Formula & Symmetry & Case & Method & On-site force constant of Fe (softest direction) [eV/Å²] & On-site force constant of Fe (intermediate direction) [eV/Å²] & On-site force constant of Fe (stiffest direction) [eV/Å²] \\
\hline
4H-CSi & - & Fe at the C position ($\mathrm{Fe_{C}}$), 4H polytype, quasi-cubic (k) C site, neutral, Fe relaxed off the site, like an interstitial beside a vacancy & r²SCAN & 13.5 & 28.5 & 28.8 \\
α-Ga2O3 & R-3c & Fe on Ga's site, neutral, 5 unpaired electrons & r²SCAN & 14.3 & 18.1 & 18.1 \\